Calculated properties

Calculations on cubic TlI (space group Fm-3m, No. 225) with r2SCAN+rVV10 yield a B_0 of 18 GPa. When TlI (Cmcm) is measured, the bulk modulus is 17.1 GPa.

Calculations on hcp Ir (space group P63/mmc) (-3% biaxial strain in the (0001) plane) with MEAM (force field) yield a lowest q = 0 optical phonon frequency ν_opt (minus sign if imaginary) of 141.5 cm^-1.

Calculations on a sheet of GeBi2Te4 with GGA-PBEsol yield a unit-cell parameter a of 4.288 Å, a mean NN distance of 3.002 Å and an out-of-plane distance between the outermost atoms of 10.93 Å.

Calculations on B2NP (space group P-6m2) with rev-vdW-DF2 yield an average volume per atom of 12.3 Å³/atom.

Calculations on tetragonal CuGaTe2 (space group I41/amd, No. 141) with GGA-PBEsol yield a B_0 of 70 GPa. Experimentally, CuGaTe2 (chalcopyrite, I-42d) has a bulk modulus of 44 GPa.

With LDA, we obtain for rhombohedral Al2PAs (space group R3m, No. 160) (+1.5% uniaxial strain parallel to [0001]) an average volume per atom of 21.3 Å³/atom.

Calculations on a sheet of TiSnSe4 with rSCAN yield an electronic DOS in a window of about ±0.2 eV centered on the Fermi energy of 0.190 states/eV per atom.

Calculations on rhombohedral Hg4SeTe3 (space group R3m, No. 160) (ε_biax = -1.5% in the (0001) plane) with GGA-PBEsol yield a unit-cell parameter a of 4.480 Å, a c lattice constant of 45.03 Å, a density ρ of 8.047 g/cm³, a mean NN distance of 2.745 Å, a shortest Se nearest-neighbour distance of 2.650 Å and a first-shell Se bond distance (max.) of 2.707 Å.

With GFN1-xTB (tight binding), we obtain for HfGeSi4N8 (space group Pm) (+0.75% uniaxial strain along [010]) an E(ε) − E(0) of 0.572 meV/atom and a uniaxial stress σ (positive in tension) of 2.005 GPa.

Calculations on orthorhombic Li3TaAs2Cl2 (space group Fmm2, No. 42) (at 3 GPa) with PET-MAD-S 1.6 (machine-learned potential) yield an average volume per atom of 17.1 Å³/atom.

With GGA-PBEsol, we obtain for CoTiAl2 (space group R3m) a calculated VBM–CBM gap of 0.00 eV.

With PBE+D3(BJ), we obtain for orthorhombic NaSi2N3 (space group Cmc21, No. 36) (+2.25% shear, axes [100] and [001]) a calculated VBM–CBM gap of 4.37 eV.